- amorphous InGaZnO4, In atom (neighbours O at 2.08, 2.10, 2.12, 2.18 and 2.29 Å; nearest metal Ga at 3.12 Å), defect-free, quenched sample 1: r2SCAN (remark: not checked against measurements; a learned potential made the glass) initial-state contribution to the In 1s binding energy shift from the average over In atoms in the defect-free film -0.23 eV